First-principles data

- monoclinic Sc3Br2ClI6 [Cm]: r2SCAN+D3(BJ) electron band mass 2.84 m_0